TaH2 in Fm-3m, r2SCAN structure by HSE06 + Boltzmann transport with a constant relaxation time (remark: the same calculation in r2SCAN missed its lab check on Hall coefficients for a constant mean free path) => low-field Hall coefficient R0 at T = 295 K -1.55 ×10⁻¹⁰ m³/C
Sc-doped wurtzite AlN with Sc on 41.7% of cation sites, filling adjacent (0001) planes one after another, stress-free, Al28Sc20N48 cell, uniform polarization reversal through the layered hexagonal structure by r²SCAN+rVV10 => V‡ per cation site 23.11 Å3, lattice parameter ratio c/a of the transition-state structure 1.349, computed energy gap (at the transition state) 2.88 eV
polar orthorhombic (Pca21) HfO2 with Al on 6.25% of the cation sites and compensating vacancies on 1.56% of the O sites, stress-free, one quasi-random Hf30Al2O63 cell, uniform polarization reversal with the polar and spacer layers swapping roles by r²SCAN+rVV10 (remark: not checked against measurements) => energy offset of the reversed-polarization state from the starting state, without dopant migration 23.3 meV per formula unit, c-axis spontaneous polarization, half the polarization change on switching 44.9 μC cm⁻²
vacancy-compensated Pb-doped Pca2₁ HfO2, Pb on 6.25% of cation sites and vacancies on 3.12% of O sites, stress-free, one quasi-random Hf30Pb2O62 cell, uniform polarization reversal through the tetragonal structure by r²SCAN+rVV10 (remark: the tetragonal structure is distorted) => V‡ per cation site 33.77 Å3, computed energy gap (at the transition state) 3.37 eV
glassy Ga2O3, Ga atom (bonded to 4 O; 3.84 Å from the defect) at an O vacancy holding one H (charge -1; as H on metal; the missing O was bonded to 3 Ga; nearest metals Ga at 1.1 Å, Ga at 1.6 Å, Ga at 2.5 Å, Ga at 3.1 Å and Ga at 3.4 Å) by r²SCAN (remark: such values missed their lab check; a learned potential made the glass; metals trap two of the electrons, and in HSE06 such forms are almost never as stable as charge +1) => C_Q(⁷¹Ga) -11.7 MHz, EFG tensor asymmetry 0.85
amorphous InGaZnO_x (In/Ga/Zn molar ratio 2/2/1), O atom (bonded to 2 Ga and 1 Zn; 3.52 Å from the defect) at interstitial H (charge -1; as a hydroxyl; nearest metals Zn at 2.5 Å, Ga at 2.5 Å, In at 2.7 Å, Ga at 2.8 Å and Ga at 2.8 Å) by HSE06 on r²SCAN geometries (remark: such values missed their lab check; a learned potential made the glass; metals trap two of the electrons, and in HSE06 such forms are almost never as stable as charge +1) => oxygen-17 quadrupolar coupling C_Q 4.90 MHz
amorphous Al2O3 with 7.2 OH per nm², reaction O-H* + MoO2Cl2 → O-MoO2Cl* + HCl at a full inhibitor layer of aniline (bound by aniline + OH* → C6H6N* + H2O; 4.5 per nm²), less one molecule per cell,, 1.11 nm² cell by rev-vdW-DF2//r²SCAN+rVV10 (remark: not checked against measurements; from a constrained structure, not a true saddle; one patch of a glass that a learned potential made; the slab has a lower form) => ΔE‡ relative to the separated reactants 0.17 eV, activation energy from the adsorbed state 0.58 eV
BPSG dielectric containing three boron and two phosphorus atoms per 14 silicon atoms (represented by Si28B6P4O75), one CH4 molecule, at one cell's bottleneck, in a ring of 5 Si, 1 B, 1 P and 7 O atoms, centred 1.93 Å from the nearest atom of the undisturbed glass, closest contact H to O 2.10 Å, at the transition state by r²SCAN+rVV10 (remark: the glass is a bond-switching model) => harmonic vibrational frequency of the guest's 7th highest mode with the glass atoms frozen 1370 cm^-1, harmonic vibrational frequency of the guest's 8th highest mode with the glass atoms frozen 1350 cm^-1, harmonic vibrational frequency of the guest's 9th highest mode with the glass atoms frozen 1330 cm^-1, harmonic vibrational frequency of the guest's 10th highest mode with the glass atoms frozen 520 cm^-1, harmonic vibrational frequency of the guest's 11th highest mode with the glass atoms frozen 420 cm^-1, harmonic vibrational frequency of the guest's 12th highest mode with the glass atoms frozen 360 cm^-1
Mo in hcp Ru at the symmetric tilt grain boundary with boundary plane (20-21) and rotation axis [1-210], substituting for Ru 1.3 Å from the boundary plane, one solute atom per 0.72 nm² by r²SCAN (remark: this method missed its lab check) => solute binding energy relative to a substitutional site in bulk Ru, negative if bound -0.01 eV
the gas-phase dissociation MoCp(NO)⁻ → MoCp⁻ + NO by ωB97M-V//ωB97X-D3(BJ) (remark: not checked against measurements) => dissociation energy D_0 3.50 eV
diamond cubic Si, zinc–fluorine complex (Zn_Si–F_i), charge +1, spin 1, about Cs symmetry, nucleus: Si with 4 Si at 2.34 to 2.36 Å, 3.68 Å from the atom with the most spin by DD-PBE0 on HSE06 geometries (remark: the ground state is unsure; not fully relaxed; sensitive to the k-mesh) => atomic spin population (Voronoi partitioning) 0.039 electrons
gaseous AlMe2(GeH3) by PBE0-D3(BJ) => Al-C bond length (central atom to ligand) 1.954 angstrom, Al-Ge bond length (central atom to ligand) 2.476 angstrom, partial charge on the central Al from IAO population analysis 0.96 e, atoms-in-molecules (AIM) charge of the central Al atom 2.19 e
hydrogenated amorphous silicon, with 10% H (modelled as H12Si108), reaction Si-Si + NH3 → Si-NH2 + H-Si of one molecule with one Si-Si bond, at one 2.48 Å bond picked for a low transition state, with the attacked Si bonded to 1 H and 3 Si, and the leaving Si to 4 Si at angles of 101°, 118° and 126° to the bond by rev-vdW-DF2 on r²SCAN+rVV10 geometries (remark: the same calculation in r2SCAN+rVV10 missed its lab check on reaction energies; a learned potential made the glass; some cells of the glass have a lower form) => net reaction energy E_rxn (reference: molecule in vacuum and empty glass matrix, negative values favorable) -0.41 eV
dissociation of adsorbed CH3CH(CH3)OH into adsorbed CH3CH(CH3)O and H on Mo(110) by harmonic transition-state theory on r²SCAN+rVV10//rev-vdW-DF2 (remark: the same calculation in rev-vdW-DF2 missed its lab check on barriers) => log10(kf/s⁻¹) at 200 °C 11.6, log10(kf/s⁻¹) at 300 °C 11.9, log10(kf/s⁻¹) at 400 °C 12.1, log10 of the reverse rate constant in s⁻¹ at 300 °C, per site at unit coverages -3.6, log10 of the reaction probability per gas-surface collision at 300 °C 0.0
Co(CO)3⁻ + H dissociation channel of electron attachment to an isolated CoH(CO)3 molecule by PBE0-D3(BJ)//ωB97X-D3(BJ) (remark: not checked against measurements; the double hybrid and the other functionals disagree) => thermodynamic energy threshold E_thr at 0 K 0.62 eV
an isolated pair of neutral Mg and Ni atoms, lowest electronic state found, relative to the separate atoms by scalar-relativistic PBE0 (remark: not checked against measurements) => interaction energy at a separation of 0.45 Å 902.0 eV, interaction energy at a separation of 0.5 Å 662.2 eV, interaction energy at a separation of 0.6 Å 379.9 eV, interaction energy at a separation of 0.7 Å 231.0 eV, interaction energy at a separation of 0.8 Å 141.0 eV, interaction energy at a separation of 0.9 Å 85.12 eV